First-principles data

Ba2ZnO3 [No. 15] by HSE06@PBE → computed band gap 4.67 eV
Ti2HfCN2 [No. 156] by DFT-LDA → density of states within about 0.4 eV of the Fermi level 0.353 states/eV per atom
GeBiSbTe4 [R3m] by rev-vdW-DF2 → hole mass (harmonic mean over directions) 0.065 m_e
SiC [P3m1] by GGA-PBE → lattice constant a 3.099 Å, lattice constant c 7.869 Å, density 3.052 g/cm³, mean distance to the nearest neighbour 1.807 Å, shortest distance between two atoms 1.620 Å; vs expt.: SiC (4-layer polytype, P63mc): density = 3.2 g/cm³ (ceramic, sintered, mixed 4H/6H, powder with 1.69 wt% O)
Zn3Cd2S4Te [No. 44] by AM05 → energy of formation -0.55 eV/atom
Cs2MnHF5 [No. 107] by GGA-PBE → volume 21.4 Å³/atom
Li2AgF6 [P42/mnm], (100) surface, 4.7 Å film by SevenNet-0 (machine-learned potential) → surface energy 0.29 J/m2
B1 ZnO by HSE06@PBE → computed band gap 2.42 eV; vs expt.: ZnO (hexagonal): band gap = 3.2 eV (300 K, direct)
A15 Nb3Ga [No. 223] by r²SCAN → density of states within about 0.4 eV of the Fermi level 1.209 states/eV per atom
Zr3CN2 [No. 139], neutral vacant nitrogen site (VN), 30-atom supercell, referenced to the pure elements by RPBE (remark: doubtful: it includes the strain energy of another functional's geometry) → defect formation energy 3.23 eV
Sn3SiS8 [No. 5] by GGA-PBE → mean distance from Sn to its 4 nearest neighbours 2.435 Å, mean distance from Si to its 4 nearest neighbours 2.151 Å
PbMgSeTe [No. 160], neutral antisite tellurium on the lead sublattice (TePb), 28-atom supercell, referenced to the pure elements by r2SCAN+rVV10 → defect formation energy 2.18 eV